Computed values

At the r²SCAN level, a Zn atom (neighbours O at 1.83, 1.88 and 1.88 Å; nearest metal Zn at 2.95 Å; 2.43 Å from the defect) at an O vacancy (charge +2; the missing O was bonded to 2 In and 1 Zn; nearest metals Zn at 2.4 Å, Zn at 2.8 Å, In at 2.9 Å, Ga at 3.9 Å and Zn at 4.0 Å) in amorphous InGaZnO4 of low density (4.75 g/cm³) (remark: such values missed their lab check; a learned potential made the glass; includes a lasting rearrangement of the glass) shows a C_Q(⁶⁷Zn) of 54.5 MHz and an EFG tensor asymmetry of 0.33.